DFT results

Within PBEsol, IrCsF<sub>6</sub> (R-3m, no. 166) (+1.5% [0001] uniaxial strain, lateral dimensions fixed) (remark: doubtful: the average over energy may be far from the value at the Fermi level itself, and can even change the other way) is found to have an electronic DOS in a window of about ±0.2 eV centered on the Fermi energy of 0.971 states/eV per atom.
PdK<sub>2</sub> (P6/mmm, no. 191) was studied in PBEsol, where its bulk modulus K equals 18 GPa.
RuSn<sub>2</sub>HfBa<sub>4</sub>O<sub>12</sub> (R-3m, no. 166) was studied in HSEsol, where its net magnetic moment μ equals 0.1 μ_B/atom.
Within mTASK, Al<sub>2</sub>Mg<sub>3</sub>P<sub>4</sub> (C2/c, no. 15) (under 6 GPa) is found to have a median energy of optical transitions of 6.282 eV.
Within PBEsol, PtPdFe<sub>2</sub>Te<sub>8</sub> (C2/m, no. 12) is found to have a formation energy per atom of -0.3 eV per atom.
Ti<sub>2</sub>Sr<sub>2</sub>Sb<sub>2</sub>OF<sub>2</sub> (I4/mmm, no. 139) ((001) plane strained biaxially by +1%) was studied in r2SCAN, where its electronic DOS in a window of about ±0.2 eV centered on the Fermi energy equals 0.412 states/eV per atom, its E<sub>strain</sub> equals 1.904 meV/atom and its mean in-plane stress (negative in compression) equals 1.630 GPa.
Within PET-OMAD-S (machine-learned potential), Al<sub>3</sub>Ga<sub>4</sub>P<sub>4</sub>As<sub>3</sub> (R3m, no. 160) is found to have an elastic stiffness constant C<sub>44</sub> of 35.37 GPa, a Hill-averaged Poisson ratio of 0.267, an empirically estimated Vickers hardness of 6.143 GPa, a polycrystalline longitudinal elastic wave velocity v<sub>l</sub> of 5.698 km/s, a polycrystalline shear wave velocity of 3.212 km/s and an elastic Debye temperature θ<sub>D</sub> of 383.7 K.
ZnO (P3m1) (+2.4% uniaxial strain along [11-20]) was studied in mBJ, where its computed E<sub>g</sub> (direct) equals 2.513 eV. Experiment gives unstrained ZnO (P63mc) a band gap of 3.2 eV (bulk).
Sn<sub>2</sub>Ge<sub>3</sub>Se<sub>2</sub>Te<sub>3</sub> (Imm2, no. 44) (+3% [001] uniaxial strain) was studied in PBEsol, where its atomic volume equals 27 Å³/atom.
Li<sub>6</sub>AuCu<sub>3</sub> (C2, no. 5) was studied in r2SCAN, where its mass density equals 5.213 g cm⁻³, its average nearest-neighbor distance ⟨d<sub>NN</sub>⟩ equals 2.587 Å, its a equals 4.728 Å, its lattice parameter b equals 13.30 Å, its lattice parameter c equals 4.736 Å and its β angle of the conventional unit cell equals 113.3 °.
Ir<sub>3</sub>Co<sub>3</sub>Cr<sub>2</sub> (Fmmm, no. 69) (+2.25% [100] uniaxial strain, lateral dimensions fixed) was studied in SevenNet-l3i5 (machine-learned potential), where its E<sub>strain</sub> equals 6.381 meV/atom and its uniaxial stress (tension positive) equals 7.077 GPa.
Within r2SCAN, NiRu<sub>3</sub>W<sub>2</sub> (Cm, no. 8) ((100) plane strained biaxially by +2.4%) is found to have a distance from nickel to the furthest atom in its first coordination sphere of 2.824 Å and an out-of-plane strain normal to (100) of -2.070 %.
SrPdP2O6 (R3) was studied in HSE06, where its computed energy gap equals 2.5 eV.
Within HSE06, Al<sub>4</sub>In<sub>2</sub>N<sub>3</sub>As<sub>3</sub> (P3m1, no. 156) (applied [0001]–[1-100] shear of +3%) is found to have a computed energy gap of 0.0 eV.
Within r2SCAN, CaCu6As2 (P4/mmm) (+2.25% shear strain between [110] and [001]) (remark: doubtful: the k-mesh, or the interpolation on it, may be too coarse) is found to have a shortest As–X distance (X in the first shell) of 2.395 Å and a distance from arsenic to the furthest atom in its first coordination sphere of 2.404 Å.
Within PBEsol, Ga2Al4P3As3 (P3m1) is found to have a bulk modulus K of 78 GPa.
Within r2SCAN, Mg<sub>3</sub>Ti<sub>5</sub> (Cmmm, no. 65) is found to have an a of 8.027 Å, a lattice parameter b of 9.002 Å, a lattice parameter c of 4.090 Å, a mass density of 3.509 g cm⁻³ and an average nearest-neighbor distance ⟨d<sub>NN</sub>⟩ of 2.830 Å.
Within r2SCAN, Ir<sub>2</sub>Nb (Fd-3m, no. 227) is found to have an electronic DOS in a window of about ±0.2 eV centered on the Fermi energy of 1.232 states/eV per atom, a shear modulus (VRH average) of 132.8 GPa, a Young's modulus E in the Hill approximation of 347.6 GPa, an elastic stiffness constant C<sub>11</sub> of 437.1 GPa, an elastic stiffness constant C<sub>12</sub> of 236.7 GPa and an elastic stiffness constant C<sub>44</sub> of 160.2 GPa.
Within BEEF-vdW, B2 TiPt (Pm-3m, no. 221) (under 16 GPa) is found to have an electronic DOS in a window of about ±0.2 eV centered on the Fermi energy of 1.414 states/eV per atom, an average v<sub>F</sub> of 3.985 10⁵ m/s, an elastic stiffness constant C<sub>11</sub> of 198.9 GPa, an elastic stiffness constant C<sub>12</sub> of 269.5 GPa and an elastic stiffness constant C<sub>44</sub> of 70.32 GPa.
Within r2SCAN, Au<sub>4</sub>Ni<sub>3</sub> (I4/mmm, no. 139) (+1.2% [100] uniaxial strain) is found to have a net magnetic moment μ of 0.2 μ_B/atom.
Within PBEsol, Fe3Co4Si (Cmmm) is found to have an electronic DOS in a window of about ±0.4 eV centered on the Fermi energy of 0.881 states/eV per atom, a spin polarization ratio near the Fermi energy of -54.57 %, a largest local magnetic moment (spin contribution) of 2.679 μB and an energy per atom referenced to the P4/mmm atomic arrangement of 19.44 meV/atom.
Within optB86b-vdW, NiNa<sub>2</sub>H<sub>4</sub> (I4/mmm, no. 139) is found to have an electronic DOS in a window of about ±0.2 eV centered on the Fermi energy of 0.141 states/eV per atom.
Within LAK, PbSr<sub>4</sub>S<sub>5</sub> (I4/mmm, no. 139) is found to have a m<sub>e</sub>* of 0.26 m_e.
Pt<sub>3</sub>NiTe<sub>4</sub> (Fmmm, no. 69) (under biaxial strain of +3% in the (001) plane, other dimensions fixed) was studied in r2SCAN, where its computed energy gap equals 0.0 eV.
Within PBEsol, Ru<sub>12</sub>Mo (Im-3, no. 204) is found to have an electronic DOS in a window of about ±0.4 eV centered on the Fermi energy of 1.103 states/eV per atom.
LaKCl<sub>4</sub> (P4/mmm, no. 123) was studied in r2SCAN, where its elastic stiffness constant C<sub>33</sub> equals 41.92 GPa, its elastic stiffness constant C<sub>44</sub> equals 9.36 GPa, its Hill-averaged Poisson ratio equals 0.294, its polycrystalline longitudinal elastic wave velocity v<sub>l</sub> equals 4.067 km/s, its polycrystalline shear wave velocity equals 2.195 km/s and its elastic Debye temperature θ<sub>D</sub> equals 236.9 K.
Y<sub>2</sub>C<sub>3</sub>N<sub>6</sub> (C2/m, no. 12) (+2% [010] uniaxial strain) was studied in PBEsol (remark: doubtful), where its m<sub>h</sub>* (harmonic average over directions) equals 1.482 m_e.
Pt<sub>3</sub>Ti<sub>2</sub>S<sub>3</sub>Se<sub>7</sub> (P3m1, no. 156) (applied [11-20]–[1-100] shear of +1.8%) was studied in r²SCAN+D3(BJ), where its average nearest-neighbor distance ⟨d<sub>NN</sub>⟩ equals 2.475 Å, its shortest Se–X distance (X in the first shell) equals 2.475 Å and its distance from selenium to the furthest atom in its first coordination sphere equals 2.599 Å.
Within HSEsol, HfPb<sub>2</sub>Se<sub>4</sub> (I4/mmm, no. 139) is found to have a computed E<sub>g</sub> (direct) of 0.802 eV.
Mg<sub>4</sub>SSe<sub>2</sub>Te (C2, no. 5) was studied in DD-r²SCANH, where its computed energy gap equals 4.0 eV.
Pt<sub>4</sub>WMoSi<sub>6</sub> (Pm, no. 6) was studied in PBEsol, where its atomic volume equals 15 Å³/atom.
Within PBEsol, Y<sub>2</sub>SrF<sub>8</sub> (P4/mmm, no. 123) is found to have a lowest optical phonon frequency at Γ (imaginary shown as negative) of 82.56 cm^-1.